formula  space group  theory  calculated smallest direct gap [eV]
ZnAl2HfN4  I-42m  PBEsol  3.185